DFT results

| Formula | System | Method | Remark | ΔE_ads (negative means binding) [eV] |
|---|---|---|---|---|
| TiF4 adsorbed on hydroxylated monoclinic ZrO2(-111), with 4.5 bridging OH per nm² | coverage 0.75 per nm², intact | r2SCAN+rVV10 in VASP | not checked against measurements; a bond of the surface opens | -3.11 |